Computed values

r2SCAN gives an H atom (neighbours Zn at 1.53 Å (which has 3 O), In at 2.39 Å (6 O); nearest O at 2.49 and 2.52 Å) at an O vacancy holding one H (charge -1; as H on metal; the missing O was bonded to 2 In and 1 Zn; nearest metals In at 1.6 Å, In at 1.8 Å, Zn at 2.2 Å, Zn at 2.6 Å and In at 3.4 Å) in low-density amorphous InGaZnO4 (5.24 g/cm³) (remark: such values missed their lab check, which had only other elements; a learned potential made the glass; metals trap two of the electrons, and in HSE06 such forms are almost never as stable as charge +1) a C_Q(²H) of 0.076 MHz and an EFG asymmetry parameter η of 0.12.